DFT results

compound & symmetry & case & functional & remark & result \\
\hline
HfTiNbSn & - & (110) film, about 12 Å thick & DFT (PBEsol) & - & lattice parameter a 4.926 angstrom; b 6.249 angstrom; ⟨d$_{NN}$⟩ 2.800 angstrom; out-of-plane distance between the outermost atoms 10.52 angstrom \\
Au$_{2}$Nb & P6/mmm & Ge$_{\mathrm{Nb}}$ center, 1 out of 9 & DFT (r2SCAN) & - & lattice parameter a 4.676 angstrom; lattice constant c 2.743 angstrom; average distance from the dopant site to its 14 nearest neighbors 2.996 angstrom; volumetric strain based on volume per atom 0.598 % \\
IrRuSrSi$_{2}$ & I$\bar{4}$m2 & - & DFT (r2SCAN) & - & lattice parameter a 4.184 angstrom; lattice constant c 10.32 angstrom; ρ$_{calc}$ 8.033 g/cm³; ⟨d$_{NN}$⟩ 2.560 angstrom; smallest interatomic separation 2.376 angstrom \\
Sn$_{3}$Ge$_{5}$Se$_{5}$Te$_{3}$ & Pm & - & rVV10 & - & lattice parameter a 9.261 angstrom; b 4.175 angstrom; lattice constant c 11.81 angstrom \\
anticotunnite lithia & - & Rb on the Li site (3-fold site), 1 in 32 & hybrid DFT (HSE06) & - & lattice parameter a 5.245 angstrom; b 3.187 angstrom; lattice constant c 5.877 angstrom; average distance from the dopant site to its 3 nearest neighbors 2.483 angstrom; volumetric strain based on volume per atom 8.591 % \\
SnAg$_{5}$Mg$_{6}$ & Immm & Sb$_{\mathrm{Sn}}$ center, 1 out of 4 & DFT (r2SCAN) & doubtful: the k-mesh, or the interpolation on it, may be too coarse & lattice parameter a 4.638 angstrom \\
Ga$_{2}$B$_{3}$N$_{5}$ & Cm & - & DFT (r2SCAN) & - & lattice parameter a 9.196 angstrom; b 2.780 angstrom; lattice constant c 6.955 angstrom \\
Ga$_{4}$CoRu$_{2}$Sc & R$\bar{3}$m & Ir$_{\mathrm{Co}}$ center, 1 out of 4 & DFT (r2SCAN) & - & lattice parameter a 4.258 angstrom; lattice constant c 21.72 angstrom; average distance from the dopant site to its 8 nearest neighbors 2.596 angstrom; volumetric strain based on volume per atom 0.865 % \\
WMo2Se2Te4 & P-6m2 & As substituting for Te (site 2 of 2), 1 in 16 & r2SCAN+rVV10 & - & lattice parameter a 3.439 angstrom; lattice constant c 21.51 angstrom; average distance from the dopant site to its 3 nearest neighbors 2.536 angstrom; volumetric strain based on volume per atom -0.829 % \\
WNb$_{2}$TaS$_{8}$ & Pmm2 & - & r2SCAN+D3(BJ) & - & lattice parameter a 3.288 angstrom; b 12.25 angstrom; lattice constant c 5.713 angstrom \\
2H-niobium(IV) selenide & - & I$_{\mathrm{Se}}$ center, 1 out of 16 & r2SCAN+D3(BJ) & - & lattice parameter a 3.474 angstrom; lattice constant c 12.79 angstrom; average distance from the dopant site to its 3 nearest neighbors 2.855 angstrom; volumetric strain based on volume per atom 2.672 % \\
AlCuPtIr & F$\bar{4}$3m & Au$_{\mathrm{Pt}}$ center, 1 out of 8 & DFT (r2SCAN) & - & lattice parameter a 5.996 angstrom; average distance from the dopant site to its 8 nearest neighbors 2.622 angstrom; volumetric strain based on volume per atom 0.517 % \\
Hf3Se2 & - & sheet & DFT (r2SCAN) & - & lattice parameter a 3.542 angstrom; out-of-plane distance between the outermost atoms 5.738 angstrom \\
Sc2Ge2Te5 & R3m & - & r2SCAN+rVV10 & - & lattice parameter a 4.083 angstrom; lattice constant c 54.24 angstrom \\
In$_{2}$La$_{6}$NO & Fm$\bar{3}$m & - & DFT (r2SCAN) & - & lattice parameter a 10.22 angstrom \\
In6GaAs7 & R3m & Ge substituting for As (site 4 of 7), 14.3% Ge & DFT (r2SCAN) & - & lattice parameter a 4.288 angstrom; lattice constant c 73.20 angstrom; volumetric strain based on volume per atom 0.189 % \\